Simulation summary

When 2L WS2 (3R, AbA/BcB) (ε_biaxial = -4%, registry given bottom first, anions in caps) is calculated with optB86b-vdW (remark: not checked against measurements; sensitive to the choice of valence shells), the spacing of the atomic planes bounding the van der Waals gap is 3.124 Å. We ran GGA-PBEsol on Sc-doped wurtzite AlN with Sc on 41.7% of cation sites (unstressed, disorder represented by a single Al28Sc20N48 quasirandom cell) and found that its piezoelectrically stiffened longitudinal sound velocity along the c axis is 7.93 km/s. We ran r2SCAN+rVV10 on the reaction [C4H7O]* + MoF6 → F* + [C4H7O]MoF5* at a full inhibitor layer of butanal (bound by butanal → C4H7O* + ½ H2; 5.6 per nm²) on clean TiN(100) (A = 1.78 nm² per cell) (remark: not checked against measurements; from a constrained structure, not a true saddle; the top may be a constrained point on the way into the layer) and found that its transition-state energy relative to the separated reactants is -0.24 eV. We ran RPBE//rev-vdW-DF2 on CH3C(CH2)N* → CH3C(CH)N* + H* on Mo(110) (remark: not checked against measurements) and found that its reaction energy relative to isolated adsorbed species, without coadsorbate interactions is -0.39 eV. When the etch step (*O)2(*S)SiF + HF(g) + H2O(g) → (*O)(*S)SiF2 + *OH + H2O(g) (HF breaking the Si-O back bond, with H2O as the proton's relay; S in place of one of the site's O neighbours) on hydroxylated α-cristobalite SiO2(101) surface with a single-silanol density of 4.9 OH/nm² (surface area of 1.63 nm² per cell) is calculated with r2SCAN+rVV10 (remark: not checked against measurements; a better way to the gas may need less), the energy to desorb the gaseous product is 0.45 eV. When an individual Rh ad-atom on Rh(111) whose topmost layer has one in four atoms replaced by Sb is calculated with GGA-PBEsol (remark: the added element's arrangement is assumed), the d_min(adatom–Rh) at the lowest-energy adsorption site is 2.47 Å, the perpendicular height over the clean surface's highest atom, in the most favorable site is 1.70 Å, the Bader charge at the lowest-energy site is -0.12 e and the size of the adatom's Hirshfeld spin moment at its lowest-energy binding site is 0.00 μ_B. When one Ne atom in FSG (SiOF) with 7 at.% F (modeled as Si36F8O68) (most favorable site in one cell, center to nearest glass atom 3.19 Å before insertion, shortest contact after insertion 3.19 Å for Ne–O) is calculated with rev-vdW-DF2 on r2SCAN+rVV10 geometries (remark: not checked against measurements; the glass is a bond-switching model), the binding energy of the dissolved species in the host (free gas as zero, negative if bound) is -0.11 eV. We ran r2SCAN+rVV10 on the reaction O-Hf(NMe2)3* + H2O → O-Hf(NMe2)2(OH)* + HNMe2 (co-reactant's ligand exchange; following O-H* + Hf(NMe2)4 → O-Hf(NMe2)3* + HNMe2; the grafted Hf is bonded to two O of the surface) on hydroxylated monoclinic HfO2(-111) with 2.3 terminal and 2.3 bridging OH/nm² (A = 1.31 nm² per surface cell) and found that its zero-point correction to Ea from the adsorbed state is -0.10 eV, its ZPE correction to the transition state energy, referenced to the separated reactants is 0.03 eV, its zero-point energy correction to the adsorption energy before reaction is 0.12 eV and its difference in zero-point energy between the separated products and the separated reactants (products minus reactants) is 0.10 eV.